DFT results

| Formula | Symmetry | Case | Functional | Remark | Result |
|---|---|---|---|---|---|
| MnAuNiIn | F-43m, No. 216 | [110], [001] shear strain component = +3.38% | DFT (PBEsol) | - | D(E) averaged from about 0.2 eV below to about 0.2 eV above EF 0.568 states/eV per atom; ⟨vF⟩ 5.732 10⁵ m/s; spin polarisation in the vicinity of the Fermi level -29.67 %; maximum spin magnetic moment on a single atom 3.683 μB; total energy per atom referenced to zero strain 2.891 meV/atom; shear stress component 1.752 GPa |
| PdNiAu2Sn4 | P-3m1, No. 164 | +1.2% (0001) biaxial strain | DFT (PBE) | - | D(E) averaged from about 0.2 eV below to about 0.2 eV above EF 0.437 states/eV per atom |
| TiNbN2 | P4/mmm | -0.5% uniaxial strain along [001] | DFT (PBEsol) | - | D(E) averaged from about 0.2 eV below to about 0.2 eV above EF 0.428 states/eV per atom; ⟨vF⟩ 8.443 10⁵ m/s; total energy per atom referenced to zero strain 0.649 meV/atom; longitudinal stress in uniaxial tension (+) or compression (−) -3.527 GPa |
| TaCo2Ag | Fm-3m, No. 225 | - | DFT (PBE) | doubtful | D(E) averaged from about 0.2 eV below to about 0.2 eV above EF 0.402 states/eV per atom |